{"formula": "HfTiSe₄ (hafnium titanium selenide)", "sg": "Pc, monoclinic", "xc": "HSE06", "mean distance from Hf to its 7 nearest neighbours [Å]": 2.715, "mean distance from Ti to its 7 nearest neighbours [Å]": 2.647}
{"formula": "HfZr2TiMo2O12", "sg": "P1", "xc": "PBEsol", "mean distance from Hf to its 7 nearest neighbours [Å]": 2.135}
{"formula": "HfZr₇Si₈ (hafnium zirconium silicide)", "sg": "Cm, monoclinic", "xc": "r2SCAN", "mean distance from Hf to its 7 nearest neighbours [Å]": 2.775, "mean distance from Zr to its 7 nearest neighbours [Å]": 2.785}